tetragonal Co<sub>2</sub>ZrMg (P4/mmm)
functional: DFT (r2SCAN)
absorptive part ε<sub>2</sub> of the interband dielectric function averaged from 800 to 2500 nm: 17